Computed values

RuO2 (P42/mnm), (001) surface, 6.2 Å film by DFT-PBE => density of states within about 0.2 eV of the Fermi energy 0.573 states/eV per atom
tetradymite-type Sb2SeTe2 (R-3m), P dopant on a Te site, doped with 12.5% phosphorus and biaxially strained by +2% in the (0001) plane by PBE+D3(BJ) => theoretical E_gap (HOMO-LUMO) 0.000 eV
Co2CuAu3In6 (P2/m) by DFT-PBE => cell volume per atom 20.8 Å^3/atom
PtP2SnSe6 (C2), two-dimensional structure, N = 2 layers by rev-vdW-DF2 => ionization energy 5.55 eV
ZrTiS4 (P21/m), (010) surface, 7.3 Å film by DFT-PBE => E_vac − E_CBM 5.02 eV
Pd2Ni5 (C2/m) by DFT (LDA) => cell volume per atom 11.4 Å^3/atom
Ga8Te3Se3S2 (P3m1), neutral missing Te atom (site 1 of 3), vs. pure elements, 48 atoms/cell by PBE+D3(BJ) => formation energy E_f 1.53 eV
Sn3SiGe4 (Amm2) by DFT-PBE => density of states within about 0.4 eV of the Fermi energy 0.403 states/eV per atom, E_mix (ref. SnGe and SiGe, both Fmmm) 28.47 meV atom⁻¹